lead titanate (100) (P4mm) on top of krypton difluoride (101) (I4/mmm) by r2SCAN+rVV10 → work per unit area to separate the interface into two free surfaces 0.99 J/m^2, minimum interfacial distance 1.78 angstrom, dipole potential step across the interface -2.41 eV